formula, symmetry, functional, theoretical band gap [eV]
Sr23Hf4VO32, Cmmm, r²SCAN0, 4.43
C2La2Se, C2/c, HSE, 0.00
In24TaV7O56, Fmm2, r²SCAN, 1.91
BaN8Si6, Imm2, r²SCAN, 3.78